Calculated properties

- Co2Ni in I41/amd, (001) surface, 10.3 Å film: PBEsol (remark: doubtful) spin polarization P close to the Fermi level -80.33 %